Computed values

* monoclinic HfO₂ [P2₁/c, No. 14], Ba_{Hf}-v_{O} complex, on the O site with 3 Hf neighbours at a mean 2.08 Å, net spin 0 μB at charge -2 and 1 μB at charge -3: HISS (remark: such values missed their lab check) relaxation energy (charge -2, from the geometry of charge -3) 0.89 eV, Huang Rhys factor (charge -2, from the geometry of charge -3) 22, effective phonon energy (charge -2, along the -2/-3 configuration coordinate) 32 meV, relaxation energy (charge -3, from the geometry of charge -2) 0.80 eV, Huang Rhys factor (charge -3, from the geometry of charge -2) 20, effective phonon energy (charge -3, along the -2/-3 configuration coordinate) 32 meV
* CH₃-terminated Si(111) (one CH₃ per top-layer Si), etch step (*Si)3Si(CH3) + HBr(g) → (*Si)2SiBr(CH3) + *SiH (HBr breaking the Si-Si back bond), 1.15 nm² cell: HSE06-D3(BJ)//r2SCAN+rVV10 (remark: its k-points omit Γ, so the gap may be too wide) calculated gap of the thin slab with its surface states (before the step) 1.81 eV, highest occupied level of the slab (before the step, relative to vacuum) -4.37 eV, lowest unoccupied level of the slab (before the step, relative to vacuum) -2.56 eV, calculated gap of the thin slab with its surface states (after the step, with any gaseous product gone) 1.87 eV, highest occupied level of the slab (after the step, with any gaseous product gone, relative to vacuum) -4.64 eV, lowest unoccupied level of the slab (after the step, with any gaseous product gone, relative to vacuum) -2.76 eV
* non-crystalline In-Zn oxide of metal composition In:Zn = 1:3, O atom (bonded to 4 Zn; 3.70 Å from the defect) at an O vacancy holding one H (charge -1; as H on metal; the missing O was bonded to 2 In and 2 Zn; nearest metals Zn at 2.1 Å, In at 2.2 Å, In at 2.3 Å, Zn at 2.8 Å and Zn at 3.0 Å): HSE06 on r2SCAN geometries (remark: such values missed their lab check; a learned potential made the glass; it may ionize in a larger cell; metals trap two of the electrons, and in HSE06 such forms are almost never as stable as charge +1) quadrupole coupling C_Q of ¹⁷O -1.40 MHz
* ZnTe [F-43m], vacancy of Te, in its lowest form at each charge: DD-r2SCAN (remark: not checked against measurements) relaxation volume (charge +2, Fermi level at the valence band top) 30.3 Å³, relaxation volume (charge +2, Fermi level at the conduction band bottom) 64.1 Å³, slope of the formation energy with tensile biaxial strain in the (001) plane (charge +2, Fermi level at the valence band top) -88 meV/%, slope of the formation energy with tensile strain under uniaxial stress along [110] (charge +2, Fermi level at the valence band top) -43 meV/%
* amorphous oxide with a metal composition of In:Ga:Zn = 1:3:6, O atom (bonded to 1 Ga and 2 Zn; 2.94 Å from the defect) at interstitial H (charge -1; as a hydroxyl; nearest metals Zn at 2.4 Å, Ga at 2.4 Å, Zn at 2.5 Å, Zn at 2.6 Å and Ga at 2.6 Å): LAK on r2SCAN geometries (remark: such values missed their lab check; a learned potential made the glass; metals trap two of the electrons, and in HSE06 such forms are almost never as stable as charge +1; includes a lasting rearrangement of the glass) quadrupole coupling C_Q of ¹⁷O 4.29 MHz
* 5 Mo(CO)₆ + 3 SiCl₄ + 6 H₂ → Mo₅Si₃ + 30 CO + 12 HCl (Mo₅Si₃ solid, all other species gaseous): CCSD(T) with measured sublimation enthalpies and rev-vdW-DF2's formation energy of the solid reaction enthalpy at 298 K 18.37 eV
* amorphous oxide with a metal composition of In:Ga:Zn = 1:2:1, In atom (with a share of the trapped electrons; neighbours O at 2.17, 2.26, 2.27 and 2.43 Å; nearest metal Zn at 2.80 Å; 1.64 Å from the defect) at an O vacancy (charge 0; the missing O was bonded to 1 In and 2 Zn; nearest metals Zn at 1.6 Å, In at 1.6 Å, Zn at 1.9 Å, Ga at 3.4 Å and Ga at 3.6 Å): HSE06 ΔSCF on r2SCAN geometries (remark: not checked against measurements; a learned potential made the glass) core-level In 3d binding-energy shift (relative to its element's mean in the defect-free film) -0.27 eV
* InGaZnO₄ (amorphous), H atom (neighbours Zn at 1.62 Å (which has 4 O), Zn at 1.70 Å (2 O); nearest O at 2.63 and 2.67 Å) at an O vacancy with one H 2.1 Å away (charge -1; as H on metal; the missing O was bonded to 1 Ga and 2 Zn; the metals nearest to the vacant site are Zn at 1.4 Å, Ga at 1.6 Å, Zn at 2.8 Å, Zn at 3.4 Å and Zn at 3.6 Å): LAK on r2SCAN geometries (remark: such values missed their lab check, which had only other elements; a learned potential made the glass; metals trap two of the electrons, and in HSE06 such forms are almost never as stable as charge +1) quadrupole coupling C_Q of ²H 0.081 MHz, field-gradient asymmetry η 0.20
* α-quartz SiO₂ [P3₂21, No. 154], C_{O}-Cuᵢ complex, net spin 1 μB at charge -2 and 0 μB at charge -3, in a metastable form at charge -3: DD-r2SCAN (remark: one charge is never the lowest (negative U); an unsure charge correction; such barriers missed their lab check, and real ones can be far lower) classical capture barrier from the configuration-coordinate curves (electron capture at charge -2) 0.04 eV, Marcus capture barrier (electron capture at charge -2) 0.02 eV
* wurtzite AlN [P63mc], Fe on Al's site, charge -1, spin 2, about Cs symmetry, nucleus: Fe with 4 N at 2.02 to 2.08 Å, part of the defect and with the most spin: DD-PBE0 on HSE06 geometries net spin on the atom (in its Voronoi cell) 3.611 electrons
* the aqueous conversion of [CoI2(H2O)4] (octahedral, quartet) to [CoI2(H2O)3] (trigonal bipyramidal, quartet), balanced by liquid water: r2SCAN-D4/SMD//B3LYP-D4 with no outer waters (remark: not checked against measurements) standard Gibbs energy change at 25 °C -2.8 kJ/mol
* clean (1̄11) face of ZrO₂ in the monoclinic phase, surface Zr atom (bonded to 6 O, and to S of the adsorbate; 1.3 Å below the adsorbate-free surface's top heavy atom) beside reacted BuSH (split into C4H9S (on Zr) and H (on O)), coverage 0.75 per nm²: r2SCAN ΔSCF on r2SCAN+rVV10 geometries (remark: its lab check passed, but had no case like this; other products may be lower; less sure for a transition metal in a compound) core-level Zr 3d5/2 binding-energy shift (relative to the substrate's own line) -0.24 eV, initial-state part of the Zr 3d5/2 shift (relative to the substrate's own line) -0.14 eV, final-state (screening) part of the Zr 3d5/2 shift (relative to the substrate's own line) -0.10 eV
* ordered Hf₀.₅Zr₀.₅O₂ [Pc, No. 7], F_{O}-W_{Hf} complex, polar orthorhombic phase, Hf and Zr in alternate (001) planes, charge -1, spin 1, on the O site with 2 Hf and 1 Zr at a mean 2.11 Å, about C1 symmetry, nucleus: Zr with 7 O at 2.04 to 2.28 Å, 3.39 Å from the atom with the most spin: r2SCAN on HSE06 geometries (remark: not checked against measurements) quadrupole coupling eQVzz/h of ⁹¹Zr 17.3 MHz
* Zn_Al substitution at the Σ3 (111)[11̄0] STGB in CsCl-type NiAl, 1.76 solute atoms per nm²: LAK + Landauer transport (remark: the same calculation in r2SCAN missed its lab check on pure metals' clean boundaries; the solute hardly binds there; the solute's site lies off the boundary plane; may not be converged) specific resistance added to the clean boundary's 0.032 fΩ m², specific resistance 0.750 fΩ m², mean electron reflection probability 44.7 %, Landauer conductance per area 0.5963 ×10¹⁵ S/m²
* LaCl3(10-10), reaction La* + 3 Cl* + 2 PEt3(g) → La vacancy + LaCl3(PEt3)2(g) at a top La atom (originally bonded to 8 Cl), 1.96 nm² cell: RPBE//r2SCAN+rVV10 (remark: not checked against measurements) overall reaction energy per atom removed 0.76 eV
* hydrolysis of the Si–Ge bond in the SiGe cluster model Si(GeH₃)(OH)₂-GeH₃ by H2O in aqueous solution, 6 further explicit waters, in pure water, an alternative to the lowest path found, direct path with no adduct: PBE0-D3(BJ)/SMD//B3LYP-D4 (remark: this method missed its lab check; ωB97M-V's barriers for Ge and SiGe are far above those from measured etch rates) Gibbs energy barrier at 25 °C (largest rise from the reactants or any minimum reached first) 68.9 kJ/mol